Simulation summary

Calculations on rhombohedral Cl6 Hg3 S1 Zn1 (#146) with DFT (r2SCAN) yield a cell volume per atom of 29.1 Å³/atom. Calculations on tetragonal Ca1 Na2 Tl1 (#99) with r²SCAN+rVV10 yield a cell volume per atom of 32.7 Å³/atom.